First-principles data

the gas-phase dissociative ionization e⁻ + SiMe(SH) → Si(SH) + CH3⁺ + 2 e⁻ was studied in r2SCAN-D4//ωB97X-D3(BJ) (remark: not checked against measurements), where its reaction threshold energy from thermochemistry at 0 K equals 12.97 eV.
the gas-phase dissociative electron attachment e⁻ + AlH2(SMe) → AlH(SMe)⁻ + H was studied in CCSD(T)//ωB97X-D3(BJ) (remark: not checked against measurements), where its reaction threshold energy from thermochemistry at 0 K equals 2.01 eV.
Within ωB97M-V//ωB97X-D3(BJ), the gas-phase dissociative ionization e⁻ + WOCl4(AsH3) → WCl4(AsH3) + O⁺ + 2 e⁻ (remark: not checked against measurements) is found to have a reaction threshold energy from thermochemistry at 0 K of 19.31 eV.
Within PBE0-D3(BJ)//ωB97X-D3(BJ), the dipolar dissociation (DD) channel e⁻ + SiOClBr → O⁻ + [SiClBr]⁺ + e⁻ (gas phase) (remark: not checked against measurements) is found to have a reaction threshold energy from thermochemistry at 0 K of 13.23 eV.
Within CCSD(T)//ωB97X-D3(BJ), the appearance of O⁺ from gaseous AsO$_2$(OH) under electron impact (co-products: AsO(OH) + 2 e⁻) (remark: not checked against measurements) is found to have a reaction threshold energy from thermochemistry at 0 K of 16.46 eV.
Within r2SCAN-D4//ωB97X-D3(BJ), the gas-phase dissociative electron attachment e⁻ + SH(NEt2) → SH + NEt2⁻ (remark: not checked against measurements) is found to have a reaction threshold energy from thermochemistry at 0 K of 1.64 eV.
Within B2GP-PLYP-D3(BJ)//ωB97X-D3(BJ), ion-pair dissociation of gaseous LuO into Lu⁺ and O⁻ by electron impact (remark: not checked against measurements) is found to have a reaction threshold energy from thermochemistry at 0 K of 10.63 eV.
Within PBE0-D3(BJ)//ωB97X-D3(BJ), the gas-phase dissociative electron attachment e⁻ + Ru(CO)4(CNMe) → Ru(CO)3(CNMe)⁻ + CO (CNMe: methyl isocyanide) (remark: not checked against measurements) is found to have a reaction threshold energy from thermochemistry at 0 K of 0.12 eV.
the gas-phase dissociative electron attachment e⁻ + C3F3 → CF2 + C2F⁻ (parent molecule: trifluoropropargyl radical) was studied in B2GP-PLYP-D3(BJ)//ωB97X-D3(BJ) (remark: not checked against measurements), where its reaction threshold energy from thermochemistry at 0 K equals 0.89 eV.
the gas-phase dissociative electron attachment e⁻ + SiMe2(SiMe3) → SiMe2 + SiMe3⁻ was studied in B2GP-PLYP-D3(BJ)//ωB97X-D3(BJ) (remark: not checked against measurements), where its reaction threshold energy from thermochemistry at 0 K equals 1.64 eV.
Within r2SCAN-D4//ωB97X-D3(BJ), the gas-phase dissociative ionization e⁻ + Nb(NtBu)(NEt2) → Nb(NtBu)⁺ + NEt2 + 2 e⁻ (remark: not checked against measurements; a ground state's spin is unsure) is found to have a reaction threshold energy from thermochemistry at 0 K of 9.63 eV.
the dipolar dissociation (DD) channel e⁻ + GaClI$_2$ → Cl⁻ + [GaI$_2$]⁺ + e⁻ (gas phase) was studied in PBE0-D3(BJ)//ωB97X-D3(BJ) (remark: not checked against measurements), where its reaction threshold energy from thermochemistry at 0 K equals 7.82 eV.
electron ionization of gaseous TaF$_5$(CO) with neutral loss of TaF$_5$ to leave CO⁺ and 2 free electrons was studied in PBE0-D3(BJ)//ωB97X-D3(BJ) (remark: not checked against measurements), where its reaction threshold energy from thermochemistry at 0 K equals 14.36 eV.
Within CCSD(T)//ωB97X-D3(BJ), the Mo(C$_4$H$_6$)⁻ + CO channel of dissociative attachment to Mo(C$_4$H$_6$)(CO) in the gas phase (ligand: butadiene) (remark: not checked against measurements; some of this molecule's thresholds have a large triples correction; a ground state's spin is unsure) is found to have a reaction threshold energy from thermochemistry at 0 K of 1.48 eV.
Within PBE0-D3(BJ)//ωB97X-D3(BJ), the gas-phase dissociative ionization e⁻ + Si(NMe2)(OMe) → Si(OMe)⁺ + NMe2 + 2 e⁻ (remark: not checked against measurements) is found to have a reaction threshold energy from thermochemistry at 0 K of 10.16 eV.
the gas-phase dissociative electron attachment e⁻ + RuF3 → RuF2 + F⁻ was studied in PBE0-D3(BJ)//ωB97X-D3(BJ) (remark: not checked against measurements), where its reaction threshold energy from thermochemistry at 0 K equals -0.05 eV.
Within CCSD(T)//ωB97X-D3(BJ), the BCl(NH$_2$)⁻ + NH$_2$ channel of dissociative attachment to BCl(NH$_2$)$_2$ in the gas phase (remark: not checked against measurements) is found to have a reaction threshold energy from thermochemistry at 0 K of 4.74 eV.
Within r2SCAN-D4//ωB97X-D3(BJ), the gas-phase dissociative ionization e⁻ + AlFI → AlI + F⁺ + 2 e⁻ (remark: not checked against measurements) is found to have a reaction threshold energy from thermochemistry at 0 K of 22.49 eV.
neutral loss of CO on electron ionization of gaseous Mo(C$_4$H$_6$)(CO)$_3$ (products: Mo(C$_4$H$_6$)(CO)$_2$⁺ + CO + 2 e⁻) (ligand: butadiene) was studied in PBE0-D3(BJ)//ωB97X-D3(BJ) (remark: not checked against measurements; a ground state's spin is unsure), where its reaction threshold energy from thermochemistry at 0 K equals 9.11 eV.
Within CCSD(T)//ωB97X-D3(BJ), gas-phase negative ion formation via e⁻ + BCl(NH$_3$) → B(NH$_3$) + Cl⁻ (remark: not checked against measurements) is found to have a reaction threshold energy from thermochemistry at 0 K of 1.36 eV.
the gas-phase dissociative ionization e⁻ + Ge(OEt) → Ge⁺ + OEt + 2 e⁻ was studied in r2SCAN-D4//ωB97X-D3(BJ) (remark: not checked against measurements; a structure keeps a stray imaginary mode), where its reaction threshold energy from thermochemistry at 0 K equals 11.54 eV.
Within B2GP-PLYP-D3(BJ)//ωB97X-D3(BJ), the F-loss channel forming MoH$_2$F⁻ in DEA to gaseous MoH$_2$F$_2$ (remark: not checked against measurements; a ground state's spin is unsure) is found to have a reaction threshold energy from thermochemistry at 0 K of 3.99 eV.
Within CCSD(T)//ωB97X-D3(BJ), gas-phase negative ion formation via e⁻ + ZrCl$_2$Br$_2$ → ZrCl$_2$Br + Br⁻ (remark: not checked against measurements) is found to have a reaction threshold energy from thermochemistry at 0 K of 0.93 eV.
the gas-phase dissociative ionization e⁻ + HfCl2(NMe2) → HfCl(NMe2)⁺ + Cl + 2 e⁻ was studied in CCSD(T)//ωB97X-D3(BJ) (remark: not checked against measurements), where its reaction threshold energy from thermochemistry at 0 K equals 11.79 eV.
the TiCl$_3$⁻ + SiCl$_3$ channel of dissociative attachment to Ti(SiCl$_3$)Cl$_3$ in the gas phase was studied in PBE0-D3(BJ)//ωB97X-D3(BJ) (remark: not checked against measurements), where its reaction threshold energy from thermochemistry at 0 K equals -0.35 eV.
the gas-phase ion-pair formation e⁻ + SnMe3Cl → SnMe3⁺ + Cl⁻ + e⁻ was studied in PBE0-D3(BJ)//ωB97X-D3(BJ) (remark: not checked against measurements), where its reaction threshold energy from thermochemistry at 0 K equals 7.00 eV.
the gas-phase dissociative ionization e⁻ + Ru(MeCp)(NH2) → Ru(MeCp)⁺ + NH2 + 2 e⁻ was studied in r2SCAN-D4//ωB97X-D3(BJ) (remark: not checked against measurements), where its reaction threshold energy from thermochemistry at 0 K equals 9.55 eV.
Within r2SCAN-D4//ωB97X-D3(BJ), the gas-phase dissociative electron attachment e⁻ + SiH(NsBu2) → Si(NsBu2) + H⁻ (remark: not checked against measurements) is found to have a reaction threshold energy from thermochemistry at 0 K of 2.41 eV.
Within B2GP-PLYP-D3(BJ)//ωB97X-D3(BJ), the gas-phase dissociative electron attachment e⁻ + GaH3(SMe2) → GaH2(SMe2)⁻ (as loosely held pieces) + H (remark: not checked against measurements) is found to have a reaction threshold energy from thermochemistry at 0 K of 2.74 eV.
the gas-phase dissociative ionization e⁻ + SiCl(OMe)2 → Si(OMe)2⁺ + Cl + 2 e⁻ was studied in r2SCAN-D4//ωB97X-D3(BJ) (remark: not checked against measurements), where its reaction threshold energy from thermochemistry at 0 K equals 11.31 eV.
Within CCSD(T)//ωB97X-D3(BJ), the gas-phase dissociative electron attachment e⁻ + HfCl3(NHMe) → HfCl2(NHMe)⁻ + Cl (remark: not checked against measurements) is found to have a reaction threshold energy from thermochemistry at 0 K of 4.25 eV.
Within B2GP-PLYP-D3(BJ)//ωB97X-D3(BJ), the dipolar dissociation (DD) channel e⁻ + WF$_3$Cl → Cl⁻ + [WF$_3$]⁺ + e⁻ (gas phase) (remark: not checked against measurements; a ground state's spin is unsure) is found to have a reaction threshold energy from thermochemistry at 0 K of 8.81 eV.